| Compound | Symmetry | Case | Theory | Remark | Result |
|---|---|---|---|---|---|
| zinc-blende InAs | F-43m | Ca on In's site, charge -1 | HSE06 | - | Ca-As bond length (4 nearest As atoms) 2.79 Å; Ca–As bond-stretching force constant (4 nearest As neighbours) 4.7 eV/Å² |
| a-In-Ga-O (cation ratio In:Ga = 1:1) | - | O atom (bonded to 1 In and 2 Ga; 2.25 Å from the defect) at interstitial H (charge -1; as H on metal; nearest metals Ga at 1.7 Å, Ga at 2.2 Å, In at 2.3 Å, In at 2.9 Å and Ga at 3.1 Å) | HSE06 on r2SCAN geometries | such values missed their lab check; a learned potential made the glass; usually not the lowest form at this charge; includes a lasting rearrangement of the glass | oxygen-17 quadrupolar coupling C_Q 6.00 MHz |
| the aqueous cleavage of the Si-C bond of Si(CH3)2(OH)-CH3 (a cluster model of a low-k organosilicate) by OH⁻ | - | 3 further explicit waters, etchant at 1 mol/L, direct path with no adduct | ωB97M-V/C-PCM//B3LYP-D4 | this method missed its lab check | G(reactant complex) − G(separated reactants) at 25 °C 3.0 kJ mol⁻¹; Gibbs energy of the transition state relative to the separated reactants (Si-O forms, Si-C breaks and H transfer, 25 °C) 147.9 kJ/mol; Gibbs free energy change from the separated reactants to the product complex at 25 °C -88.1 kJ mol⁻¹ |
| Cu2O(100) slab with 5.6 bridge-bonded OH per nm² (native Cu oxide model) | - | inhibitor layer of aniline (bound by aniline + OH* → C6H6N* + H2O), 1.43 nm² supercell | r2SCAN+rVV10 | this method missed its lab check on layers' densities and losses | ΔE_rxn per added molecule, 0 → 0.7 nm⁻² -0.31 eV; ΔE_rxn per added molecule, 0.7 → 1.4 nm⁻² -0.42 eV; ΔE_rxn per added molecule, 1.4 → 2.1 nm⁻² -0.44 eV; ΔE_rxn per added molecule, 2.1 → 2.8 nm⁻² -0.54 eV; ΔE_rxn per added molecule, 2.8 → 3.5 nm⁻² -0.32 eV; ΔE_rxn per added molecule, 3.5 → 4.2 nm⁻² -0.53 eV |